Calculated properties

| crystal | symmetry | functional | volume per atom [A^3/atom] |
|---|---|---|---|
| CoFr$_2$O$_3$ | Cm, #8 | r2SCAN+U | 23.8 |
| CuTaSe2 | P63mc | DFT-r2SCAN | 18.6 |
| BePtZr | P$\bar{6}$2m, #189 | DFT-r2SCAN | 14.9 |
| Ir$_2$Co$_3$MnTa$_2$ | Fmmm, #69 | DFT-r2SCAN | 13.4 |